{"formula": "clean, distorted cubic TaN(100) surface", "case": "C atom (bonded to H, C and 2 Co) of intact adsorbed dicobalt hexacarbonyl tert-butylacetylene, at a coverage of 0.65/nm²", "xc": "r2SCAN ΔSCF on r2SCAN+rVV10 geometries", "remark": "not checked against measurements; the thin slab distorts; the surface is metastable, as it has a lower form; a lower magnetic state wasn't used; partly dissociated, with a bond stretched by over 18%; the slab is probably too thin, so it may be 0.4 eV off", "core-level C 1s binding-energy shift (relative to C bonded to H, C and 2 Co in gaseous CCTBA, after adding the adsorbate-free surface's work function) [eV]": -3.31, "initial-state part of the C 1s shift (relative to C bonded to H, C and 2 Co in gaseous CCTBA, after adding the adsorbate-free surface's work function) [eV]": -1.38, "final-state (screening) part of the C 1s shift (relative to C bonded to H, C and 2 Co in gaseous CCTBA, after adding the adsorbate-free surface's work function) [eV]": -1.93}
{"formula": "clean Cu₂O(111)", "case": "C atom (in C5H8N2; bonded to 3 H and N; one of 2 alike) of reacted 1,3-dimethylimidazol-2-ylidene (turned into C5H8N2O (with O from the slab, with no bond to the surface)), at a coverage of 0.81/nm²", "xc": "PBEsol ΔSCF on r2SCAN+rVV10 geometries", "remark": "not checked against measurements; another termination may be more stable; the surface is metastable, as it has a lower form; includes a rearrangement of the slab; other products may be lower", "core-level C 1s binding-energy shift (relative to C bonded to 3 H and N in gaseous IMe) [eV]": -0.08}
{"formula": "a-SiO₂ capped with 2.1 trimethylsiloxy and 2.1 OH groups per nm²", "case": "C atom (in C6H10; bonded to 2 C, and to Si of the surface) of reacted 3-hexyne (turned into C7H13 (with CH3 from the slab, on Si)), at a coverage of 0.69/nm²", "xc": "PBEsol ΔSCF on r2SCAN+rVV10 geometries", "remark": "not checked against measurements; one small patch, and a learned potential made the glass; the surface is metastable, as it has a lower form; other products may be lower", "core-level C 1s binding-energy shift (relative to C bonded to 2 C in gaseous hexyne) [eV]": -1.50}
{"formula": "clean monoclinic HfO₂(001) slab", "case": "C atom (in C6H15O3Si; bonded to 3 H and C; one of 3 alike) of reacted Si(OEt)4 (split into C6H15O3Si (on Hf and O) and C2H5O (on Hf)), at a coverage of 0.95/nm²", "xc": "HSE06 ΔSCF on r2SCAN+rVV10 geometries", "remark": "not checked against measurements; the surface is metastable, as it has a lower form; other products may be lower", "core-level C 1s binding-energy shift (relative to C bonded to 3 H and C in gaseous Si(OEt)4) [eV]": 0.66}
{"formula": "SiO₂ on polar 4H-SiC surfaces", "case": "C atom (bonded to 4 Si at 1.90 to 2.03 Å; 1.2 Å from the defect's centre; 0.5 Å into the 4H-SiC from the interface at the C face (000-1) of 4H-SiC) at an O vacancy (charge 0; 0.7 Å into the amorphous SiO2 from the interface at the C face (000-1) of 4H-SiC) in a stack", "xc": "PBEsol ΔSCF on HSE06 geometries", "remark": "atoms' shifts narrowly missed their lab check; one small model of the interface", "core-level C 1s binding-energy shift (relative to the mean line inside the 4H-SiC without the defect) [eV]": 0.61, "initial-state part of the C 1s shift (relative to the mean line inside the 4H-SiC without the defect) [eV]": 0.63, "final-state (screening) part of the C 1s shift (relative to the mean line inside the 4H-SiC without the defect) [eV]": -0.02}
{"formula": "clean Pt(111)", "case": "C atom (bonded to O and 2 C, and to Pt of the surface) of intact adsorbed acetylacetone (enol), at a coverage of 0.94/nm²", "xc": "r2SCAN ΔSCF on r2SCAN+rVV10 geometries", "remark": "not checked against measurements", "core-level C 1s binding-energy shift (relative to C bonded to O and 2 C in gaseous Hacac, 1.25, 1.43 and 1.50 Å from its heavy neighbours, after adding the adsorbate-free surface's work function) [eV]": -1.77, "initial-state part of the C 1s shift (relative to C bonded to O and 2 C in gaseous Hacac, 1.25, 1.43 and 1.50 Å from its heavy neighbours, after adding the adsorbate-free surface's work function) [eV]": 1.47, "final-state (screening) part of the C 1s shift (relative to C bonded to O and 2 C in gaseous Hacac, 1.25, 1.43 and 1.50 Å from its heavy neighbours, after adding the adsorbate-free surface's work function) [eV]": -3.24}
{"formula": "hydroxylated alpha-phase Al₂O₃ (0001) with 15.3 × 10¹⁴ bridging OH groups per cm²", "case": "C atom (in C7H11NZr; bonded to H, 2 C and Zr; one of 5 alike) of the adsorbed product of the step O-H* + O-Zr(C5H5)(NMe2)2* → (O)2Zr(C5H5)(NMe2)* + HNMe2 (earlier: ZrCp(NMe2)3 binds at O-H and loses NMe2 as HNMe2), at a coverage of 0.73/nm²", "xc": "HSE06 ΔSCF on r2SCAN+rVV10 geometries", "remark": "not checked against measurements; the product may have lower forms", "core-level C 1s binding-energy shift (relative to C bonded to H, 2 C and Zr in gaseous ZrCp(NMe2)3) [eV]": -1.37}
{"formula": "hydroxylated wurtzite ZnO(101̄0) bearing terminal OH, bridging OH and H₂O at 3.0, 3.0 and 3.0 per nm² respectively", "case": "C atom (in C9H21O3Ti; bonded to H, O and 2 C; one of 3 alike) of the adsorbed product of the step O-H* + Ti(OiPr)4 → O-Ti(OiPr)3* + iPrOH, at a coverage of 0.75/nm²", "xc": "HSE06 ΔSCF on r2SCAN+rVV10 geometries", "remark": "not checked against measurements; the product may have lower forms", "core-level C 1s binding-energy shift (relative to C bonded to H, O and 2 C in gaseous Ti(OiPr)4) [eV]": -0.53}
{"formula": "clean Mo(110)", "case": "C atom (bonded to O and 2 C, and to Mo of the surface; one of 2 alike) of intact adsorbed 2,2,6,6-tetramethyl-3,5-heptanedione (enol), at a coverage of 0.65/nm²", "xc": "PBEsol ΔSCF on r2SCAN+rVV10 geometries", "remark": "not checked against measurements", "core-level C 1s binding-energy shift (relative to C bonded to O and 2 C in gaseous Hthd, a mean over 2 such atoms, after adding the adsorbate-free surface's work function) [eV]": -2.21}
{"formula": "4H-SiC", "case": "As–Ga defect pair (AsSi–GaSi), 4H polytype, charge 0, on the Si site with 4 C at 1.88 to 1.89 Å and the Si site with 4 C at 1.89 to 1.90 Å, atom: C with 2 Si at 1.86 Å, 1 As at 1.89 Å and 1 Ga at 2.01 Å, 1.9 Å from the defect", "xc": "PBEsol ΔSCF on r2SCAN geometries", "remark": "such values missed their lab check", "core-level C 1s binding-energy shift (relative to the same site in the perfect crystal) [eV]": 0.21, "core-level C 1s binding-energy shift (relative to the mean over C's sites in the perfect crystal) [eV]": 0.24}
{"formula": "clean Co(0001)", "case": "C atom (in C7H10Pt; bonded to H and 2 C; one of 2 alike) of reacted Pt(MeCp)Me3 (split into C7H10Pt (on Co) and 2 × CH3 (on Co)), at a coverage of 1.19/nm²", "xc": "RPBE ΔSCF on r2SCAN+rVV10 geometries", "remark": "not checked against measurements; other products may be lower", "core-level C 1s binding-energy shift (relative to C bonded to H, 2 C and Pt in gaseous Pt(MeCp)Me3, a mean over 4 such atoms, after adding the adsorbate-free surface's work function) [eV]": -1.57}
{"formula": "TiO₂(001) (anatase, hydroxylated, terminal OH at 4.7 nm⁻²)", "case": "C atom (bonded to 2 H and 2 C; one of 2 alike) of intact adsorbed trimethyl(pyrrolidino)silane, at a coverage of 0.78/nm²", "xc": "r2SCAN ΔSCF on r2SCAN+rVV10 geometries", "remark": "not checked against measurements; the real surface's full reconstruction is left out; at best metastable, as a reacted form is lower", "core-level C 1s binding-energy shift (relative to C bonded to 2 H and 2 C in gaseous SiMe3(NC4H8)) [eV]": -0.35, "initial-state part of the C 1s shift (relative to C bonded to 2 H and 2 C in gaseous SiMe3(NC4H8)) [eV]": 0.74, "final-state (screening) part of the C 1s shift (relative to C bonded to 2 H and 2 C in gaseous SiMe3(NC4H8)) [eV]": -1.09}